PW91 predicts that V4ZrHfN6 (C2/m) has a near-Fermi-level density of states (DOS, window half-width ≈ 0.4 eV) of 0.595 states/eV per atom.
PBEsol predicts that RhCoRu (P3m1) has a calculated E_gap of 0.00 eV.